Simulation summary

PET-MAD-S 1.6 (machine-learned potential) gives Ge3Si2C3 (Fmm2, orthorhombic) a volume of 13.3 Å3/atom.

PBEsol predicts that Na2HgSnSe3S (P1, triclinic) has a density ρ of 4.483 g/cm³, a mean NN distance of 2.562 Å, a lattice constant a of 6.622 Å, a unit-cell parameter b of 6.688 Å, a c of 7.032 Å and a mean bond length at the Se site for 4-fold coordination of 2.741 Å.

N12-SX predicts that AgAl3As2Se2 (P-4m2) has a theoretical electronic band gap of 2.20 eV.

HSE06 predicts that CsRbH2Te2 (Pm, monoclinic) (constrained to the CsRbH2Se2 lattice) has a theoretical electronic band gap of 3.13 eV.